wurtzite BeO (space group P63mc), interstitial N, charge -1, no free-carrier scattering, 1e20 defects/cm³
functional: HSE06 (partly with r2SCAN force constants) + T-matrix and Boltzmann transport
remark: the same calculation in r2SCAN missed its lab check on dopants that give free carriers; the defect's scattering is probably a little low
mean phonon-defect scattering rate (3 THz): 2.9 ns⁻¹
mean phonon-defect scattering rate (4 THz): 12 ns⁻¹
mean phonon-defect scattering rate (6 THz): 220 ns⁻¹
mean phonon-defect scattering rate (8 THz): 160 ns⁻¹
mean phonon-defect scattering rate (12 THz): 130 ns⁻¹
mean phonon-defect scattering rate (16 THz): 120 ns⁻¹

alpha-quartz SiO<sub>2</sub>, Ge<sub>Si</sub>–C<sub>Si</sub> pair, spin magnetic moments of 0 and 1 μB in charge states 0 and -1, respectively
functional: r2SCAN meta-GGA
remark: one charge is never the lowest (negative U); one vibration describes it poorly; such barriers missed their lab check, and real ones can be far lower
classical capture barrier from the configuration-coordinate curves (hole capture at charge -1): 2.27 eV

amorphous SiOₓ (x = 1.5) containing one interstitial Ir atom, q = +1, average of the lowest-energy sites of the cells
functional: r2SCAN meta-GGA
remark: this method missed its lab check; the glass is a bond-switching model
distance from Ir to its nearest atom: 2.21 Å

In-Zn-O in the amorphous phase (In:Zn at. ratio 1:2), Zn atom (bonded to 3 O and 1 H; to 4 O without the defect; 1.83 Å from the defect) at an O vacancy holding one H (charge +1; as H on metal; the missing O was bonded to 4 Zn; nearest metals Zn at 1.9 Å, Zn at 1.9 Å, Zn at 2.0 Å, Zn at 2.5 Å and Zn at 3.5 Å)
functional: LAK on r2SCAN geometries
remark: such values missed their lab check; a learned potential made the glass
quadrupole coupling C_Q of ⁶⁷Zn: -24.6 MHz

Pd substituting for one Rh atom at a depth of 2.2 Å in Rh(111)
functional: rev-vdW-DF2
remark: this method missed its lab check on pure metals
substitution energy (Pd taken from solid Pd, Rh returned to solid Rh): 0.31 eV
segregation energy (from the like site 4.3 Å deep, negative if this site is favored): 0.02 eV

monolayer H-MoTe<sub>2</sub> on a polar CuGaP<sub>2</sub>Se<sub>6</sub> monolayer, √3×√3 on 1×1 cells, rotated by 30°, the polar layer strained to fit, the polar layer's dipole towards H-MoTe2, which lies on its side with the Cu
functional: rev-vdW-DF2 with spin-orbit coupling
remark: not checked against measurements; the polarity is only the starting one, as the polar layer doesn't keep both
valence band offset (H-MoTe2's edge minus the polar layer's): 0.011 eV
valence band edge of H-MoTe2 relative to the vacuum below the polar layer: -4.944 eV
conduction band offset (H-MoTe2's edge minus the polar layer's): 0.462 eV
conduction band edge of H-MoTe2 relative to the vacuum below the polar layer: -3.916 eV

amorphous oxide with a metal composition of In:Ga:Zn = 2:3:1, Ga atom (bonded to 4 O; 3.86 Å from the defect) at an O vacancy with one H 3.4 Å away (charge -1; as H on metal; the missing O was bonded to 2 In, 1 Ga and 1 Zn; the metals nearest to the vacant site are In at 1.5 Å, In at 1.8 Å, In at 2.6 Å, In at 2.8 Å and Ga at 3.4 Å)
functional: r2SCAN meta-GGA
remark: such values missed their lab check; a learned potential made the glass; metals trap two of the electrons, and in HSE06 such forms are almost never as stable as charge +1
quadrupole coupling C_Q of ⁷¹Ga: -19.6 MHz
field-gradient asymmetry η: 0.20

W(001)/orthorhombic Hf<sub>0.5</sub>Zr<sub>0.5</sub>O<sub>2</sub>/W(001) stack with 6.0 extra O atoms per nm², added Si atom (bonded to 4 O at 1.60 to 1.70 Å; 3.5 Å into the orthorhombic Hf0.5Zr0.5O2 from the electrode's outer plane that the polarization points towards) at Si on Zr's site (3.5 Å into the orthorhombic Hf0.5Zr0.5O2 from the electrode's outer plane that the polarization points towards) in a stack
functional: r2SCAN ΔSCF
remark: atoms' shifts narrowly missed their lab check; one small model of the interface; the stack has a lower, rebuilt form; atoms move off their sites; the oxide's binding energies are probably too high
core-level Si 2p binding energy (from the Fermi level, calibrated to one measured line): 103.36 eV

4H-SiC (space group P63mc), Mg on Si's site next to vanadium (V, which isn't a vacancy) on Si's site, 4H polytype, charge -1, on the Si site with 4 C at 1.88 to 1.89 Å and the Si site with 4 C at 1.89 to 1.90 Å, atom: Mg with 4 C at 2.07 to 2.14 Å, part of the defect
functional: r2SCAN meta-GGA
Bader charge of Mg (ground state): 1.57 e

amorphous Ga<sub>2</sub>O<sub>3</sub>, O vacancy holding one H (charge 0; as H on metal; the missing O was bonded to 3 Ga; nearest metals Ga at 1.5 Å, Ga at 2.0 Å, Ga at 3.0 Å, Ga at 3.2 Å and Ga at 3.3 Å)
functional: r2SCAN meta-GGA
remark: not checked against measurements; a learned potential made the glass; this form is never the stable one in HSE06
standard deviation of the whole ESR pattern from In, Ga and H hyperfine splittings: 91.1 mT
standard deviation of the whole ESR pattern from In, Ga and H hyperfine splittings (without the nucleus that adds most): 43.3 mT
participation ratio of the spin (as a share of a cell of about 180 atoms): 0.040

Ga1 N1, v<sub>Ga</sub>–Sc<sub>Ga</sub> pair, charge -1, spin 1, about Cs symmetry, nucleus: Ga with 4 N at 1.92 to 1.95 Å, 1.92 Å from the atom with the most spin, mean of 2 alike
functional: HSE06 hybrid DFT
quadrupole coupling eQVzz/h of ⁶⁹Ga: 11.8 MHz
field-gradient asymmetry η: 0.31
net spin on the atom (in its Voronoi cell): -0.005 electrons
net s spin on the atom (in its PAW sphere): -0.006 electrons
net p spin on the atom (in its PAW sphere): -0.011 electrons
net d spin on the atom (in its PAW sphere): 0.009 electrons

p(2×2)-reconstructed Si(100) (initially bare, buckled dimers) after an uptake of 10.2 Cl atoms nm⁻², one impact of a neutral 25 eV Kr atom, along the normal, straight-in line passing 1.55 Å from Cl (z = −0.7 Å) and 1.81 Å from Cl (z = −1.9 Å), z from the top, slab at 0 K, when the projectile feels its largest force
functional: PBEsol on r2SCAN geometries
remark: not checked against measurements; one trajectory, not a mean
potential energy (relative to the slab at rest and the projectile far away): 4.24 eV

hydroxyl-covered m-HfO<sub>2</sub>(-111) with terminal OH at 2.3/nm², bridging OH at 2.3/nm² and H<sub>2</sub>O at 2.3/nm², F atom (bonded to Mo, and to Hf of the surface; accepting an H bond from O; F-Mo 2.01 Å, F-surface Hf 2.40 Å) of intact adsorbed MoF6, adsorbed at a surface density of 0.76 × 10¹⁴ per cm²
functional: r2SCAN ΔSCF on r2SCAN+rVV10 geometries
remark: its lab check passed, but had no case like this; a bond of the surface opens
core-level F 1s binding energy (from the vacuum level of the adsorbate-free surface, calibrated to one measured line): 690.06 eV

Mg1 O1, Ti<sub>Mg</sub>–B<sub>Mg</sub> pair, charge 0, spin 3/2, about C1 symmetry, nucleus: Ti with 6 O at 2.08 to 2.26 Å, part of the defect and with the most spin
functional: PBEsol on HSE06 geometries
remark: transition-metal guests' couplings missed their lab check; a state with opposed spins is lower; the ground state is unsure; much of the isotropic part may be the PAW potential's error; the orbital term is left out, and may be large
isotropic ⁴⁷Ti hyperfine coupling a: 19.0 MHz

In-Zn-O in the amorphous phase (In:Zn at. ratio 1:5), O atom (of those within 4 Å) whose 1s level changes most at an O vacancy holding one H (charge +1)
functional: r2SCAN ΔSCF
remark: not checked against measurements; a learned potential made the glass; some sites include a lasting rearrangement of the glass
scatter (1σ) of the core-level O 1s binding-energy shift (over 19 sites): 0.37 eV

bare Co(0001) substrate, ordered monolayer of the alcohol C18H38O (R-OH → RO* + ½ H2, R = octadecyl)
functional: r2SCAN+rVV10 on rev-vdW-DF2 geometries
remark: this kind of calculation missed its lab check
packing density with the lowest energy per molecule (out of 3.81, 4.76 and 5.44): 3.81 molecules/nm²

H<sub>3</sub>PO<sub>4</sub>-mediated hydrolytic cleavage of the Ge–H bond of GeH<sub>3</sub>-H in water, 3 extra explicit H2O, [etchant] = 1 M, direct route, no adduct
functional: ωB97M-V/SMD//B3LYP-D4
remark: this method missed its lab check; ωB97M-V's barriers for Ge and SiGe are far above those from measured etch rates
Gibbs energy barrier at 25 °C (largest rise from the reactants or any minimum reached first): 160.1 kJ/mol
log10 of the Eyring rate per bond in s⁻¹ (25 °C, 1 mol/L of etchant): -15.2
log10 of the second-order Eyring rate constant per bond in L mol⁻¹ s⁻¹ (25 °C, dilute limit): -15.2

the first intermediate in the aqueous oxidation of the Si-Si bond of Si(OH)3-Si(SiH3)(GeH3)2 (a cluster model of SiGe) by peracetic acid, 3 further explicit waters, etchant at 1 mol/L, multistep oxidation; at this point: adduct
functional: B3LYP-D4/C-PCM
Si-Si distance (bond to the leaving group): 2.374 Å

Al1 Ir1 (space group Pm-3m, no. 221), lanthanum diffusion via vacancies, Ir-site substitutional–vacancy pair, vacancy also on the Ir site
functional: RPBE on r2SCAN geometries
remark: not checked against measurements; an upper bound; activation energies built on it missed their lab check
migration barrier (in all three dimensions): 3.61 eV
top of the highest hop in which the guest moves (above the lowest guest-vacancy pair): 0.89 eV

thermal ALD of CuAl on Al/Cu-terminated η2-CuAl(001) (axes b < c < a) from Cu(dmap)2, then Al(CH3)3, then H2, doses: 10 Pa for 2 s then 100 Pa for 10 s then 100 Pa for 10 s, with 5 s purges, dmap: 1-dimethylamino-2-propoxide
functional: a mean-field microkinetic model on r2SCAN+rVV10//rev-vdW-DF2 (worse than guessing on published processes)
remark: this model missed its lab check; growth from the precursor alone may be false; the precursor already loosens a ligand as it lands; the model has no sink for the precursor's carbon, so any that stays limits growth; saturation is unsure, as dense layers rebuild the surface; self-limited growth; not yet steady
net Al growth per cycle (100 °C): 1.5 atoms/nm²
net Cu growth per cycle (100 °C): 1.7 atoms/nm²

surface obtained by adding 14.5 Cl atoms per nm² to bare Al(111), recoil ejection of AlCl from the surface, kick along the outward normal to the group fragment of 1 Al and 1 Cl as a whole with ligands that it shared with its neighbours, which has 8 Al-Al and 1 Cl-Al bonds to the surface and whose Al lies 5.68 Å below the highest atom, 0.83 nm² cell at 0 K
functional: r2SCAN meta-GGA
remark: this method missed its lab check on differences between elements' cohesive energies
frozen-atom removal energy (to take neutral fragment of 1 Al and 1 Cl far away with every atom frozen): 4.96 eV

gaseous Hf(allyl)(NMe2)3, name: (allyl)tris(dimethylamido)hafnium
functional: PBE0-D3(BJ)//ωB97X-D3(BJ)
remark: not checked against measurements
vertical ionization energy: 6.87 eV
adiabatic ionization energy: 6.44 eV
adiabatic electron affinity: 0.13 eV
anion vertical detachment energy: 0.90 eV

HCHO* → CH<sub>2</sub>* + O* on the N-terminated ε-TaN(10-11) surface
functional: harmonic transition-state theory on rev-vdW-DF2
remark: this method missed its lab check on barriers
log10 of the forward rate constant in s⁻¹ (200 °C): 5.2
log10 of the forward rate constant in s⁻¹ (300 °C): 6.6
log10 of the forward rate constant in s⁻¹ (400 °C): 7.6
log10 of the backward rate constant in s⁻¹ (300 °C, per site at unit coverages): -6.7
log10 of the reaction probability per collision from the gas (300 °C): 0.0

adsorbate-free Pd(111), surface Pd atom (bonded to 9 Pd, and to C of the adsorbate; 0.1 Å above the adsorbate-free surface's top heavy atom) beside reacted MgCp2 (split into C5H5Mg (on Pd) and C5H5 (on Pd)), adsorbed at a surface density of 0.95 × 10¹⁴ per cm²
functional: r2SCAN ΔSCF on r2SCAN+rVV10 geometries
remark: its lab check passed, but had no case like this; other products may be lower
core-level Pd 3d5/2 binding energy (from the Fermi level, calibrated to one measured line): 335.70 eV
core-level Pd 3d5/2 binding-energy shift (relative to the substrate's own line): 0.61 eV
initial-state part of the Pd 3d5/2 shift (relative to the substrate's own line): 0.20 eV
final-state (screening) part of the Pd 3d5/2 shift (relative to the substrate's own line): 0.41 eV